Calculated properties

When a Si dangling bond (backed by three N) near the interface of SiO2 on Si3N4 (2.0 Å into the amorphous Si3N4 from interface 1) is calculated with HSE06 (remark: one site in one model; shallow levels aren't counted), the stable charge with the Fermi level at the VBM of amorphous Si3N4 is 1 e and the stable charge with the Fermi level at the CBM of amorphous Si3N4 is -1 e.